DFT results

Within r2SCAN, Al3 Cu1 Ge2 Y3 in P-62m, No. 189 (remark: doubtful: it includes the strain energy of another functional's geometry) is found to have a heat of formation of -0.74 eV atom⁻¹.

Within r2SCAN, ZrNiAl-type ScRuSi is found to have a heat of formation of -0.97 eV atom⁻¹.

NbTe2 in P63/mmc was studied in MACE-MPA-0 (machine-learned potential) (remark: doubtful: it includes the strain energy of another functional's geometry), where its heat of formation equals -0.48 eV atom⁻¹.

Within vdW-DF2, Cu1 Ni2 in I4_1/amd, No. 141 (remark: doubtful: it includes the strain energy of another functional's geometry) is found to have a heat of formation of 0.13 eV atom⁻¹.

Al1 As2 B4 Sb3 in Imm2, No. 44 was studied in PBEsol, where its heat of formation equals 0.29 eV atom⁻¹.

Within PET-MAD-S 1.6 (machine-learned potential), Sr3 Y1 Zn4 in P4/mmm, No. 123 is found to have a heat of formation of -0.23 eV atom⁻¹.

BaIn2Ir4Sn4 in I-42m was studied in HSE06 (remark: doubtful: it includes the strain energy of another functional's geometry), where its heat of formation equals -0.55 eV atom⁻¹.

Co2 Fe3 Ni3 in P4mm, No. 99 was studied in GAM (remark: doubtful: it includes the strain energy of another functional's geometry), where its heat of formation equals 0.03 eV atom⁻¹.

SnInS2Br in P21/m was studied in SCAN (remark: doubtful: it includes the strain energy of another functional's geometry), where its heat of formation equals -0.70 eV atom⁻¹.

Within r2SCAN, Cs2WOBr2Cl3 in Fmm2 is found to have a heat of formation of -1.75 eV atom⁻¹.

Ag1 Au1 Mn1 in I4mm, No. 107 was studied in PET-OMat-S (machine-learned potential), where its heat of formation equals -0.02 eV atom⁻¹.

Within SevenNet-0 (machine-learned potential), Hf3RhCo2Al3 in P-62m is found to have a heat of formation of -0.68 eV atom⁻¹.

Within PBEsol, Bi1 O2 Sc2 in I4/mmm, No. 139 is found to have a heat of formation of -2.64 eV atom⁻¹.

Within PBEsol, Ge3 Ru1 Sr1 in P6_3/mmc, No. 194 is found to have a heat of formation of -0.45 eV atom⁻¹.

Within PBEsol, Y5Bi4Te in I4/m is found to have a heat of formation of -1.07 eV atom⁻¹.

Within vdW-DF2, Al3GaS6 in Cm is found to have a heat of formation of -1.20 eV atom⁻¹.

Within MS-PBEl, Ni1 Si1 Zr1 in Pnma, No. 62 (remark: doubtful: it includes the strain energy of another functional's geometry) is found to have a heat of formation of -0.90 eV atom⁻¹.

Within HSE06, La1 Ni4 Y2 Zn2 in C2/m, No. 12 (remark: doubtful: it includes the strain energy of another functional's geometry) is found to have a heat of formation of -0.42 eV atom⁻¹.

Within r²SCAN+D3(BJ)-ATM, Zn3V2O8 (trizinc divanadate) in R-3m, No. 166 is found to have a heat of formation of -2.14 eV atom⁻¹.

Co1 Pt1 Zr4 in P4/mcc, No. 124 was studied in PBEsol, where its heat of formation equals -0.54 eV atom⁻¹.

Cr6 Ge4 Mo3 V3 in P1, No. 1 was studied in HSE06 (remark: doubtful: it includes the strain energy of another functional's geometry), where its heat of formation equals 0.17 eV atom⁻¹.

Within r2SCAN, Ca2 Lu1 O8 Y3 in Cm, No. 8 is found to have a heat of formation of -3.67 eV atom⁻¹.

Ca2 Mg1 S3 in Immm, No. 71 was studied in SevenNet-0 (machine-learned potential), where its heat of formation equals -1.87 eV atom⁻¹.

Within PBEsol, Nb1 Ru3 Ti2 in P4/mmm, No. 123 is found to have a heat of formation of -0.57 eV atom⁻¹.

CsRb2Ag3As2 in R-3m was studied in PET-OMat-S (machine-learned potential), where its heat of formation equals -0.36 eV atom⁻¹.

Co8 Cu1 in I4/mmm, No. 139 was studied in SevenNet-l3i5 (machine-learned potential), where its heat of formation equals 0.04 eV atom⁻¹.

N5 Nb3 V1 in Cm, No. 8 was studied in PET-MAD-S 1.6 (machine-learned potential), where its heat of formation equals -1.21 eV atom⁻¹.

Mn3 Ta1 V2 in P4/mmm, No. 123 was studied in r²SCAN+rVV10 (remark: doubtful: it includes the strain energy of another functional's geometry), where its heat of formation equals -0.15 eV atom⁻¹.

TiNbCo2Cu in Pmc21 was studied in HSE06, where its heat of formation equals 0.09 eV atom⁻¹.

Sr8N4O in F-43m was studied in mBEEF (remark: doubtful: it includes the strain energy of another functional's geometry), where its heat of formation equals -0.95 eV atom⁻¹.

Ag6 Se8 Sn1 Zr1 in Amm2, No. 38 was studied in PBEsol, where its heat of formation equals -0.25 eV atom⁻¹.

Within HSE06, Y8InSe4 in I4/m (remark: doubtful: it includes the strain energy of another functional's geometry) is found to have a heat of formation of -1.28 eV atom⁻¹.